Simulation summary

α-cristobalite SiO2(101) with 4.9 single silanols per nm², C atom (in C9H17HfN2O3; bonded to H and 2 C; C-C 1.34 to 1.49 Å) of the adsorbed product of the step O-Hf(C5H5)(NMe2)2* + O3 → O-Hf(NMe2)2(C5H5O3)* (earlier: HfCp(NMe2)3 binds at O-H and loses NMe2 as HNMe2), coverage 0.61 per nm² by r²SCAN on r²SCAN+rVV10 geometries (remark: the product may have lower forms) → ground-state QTAIM charge of C 0.02 e, Bader charge on C in the core-hole state, including the charge of the hole -1.23 e, screening electrons gained by the adsorbate with the core hole (Bader count, which overstates charge transfer) 0.09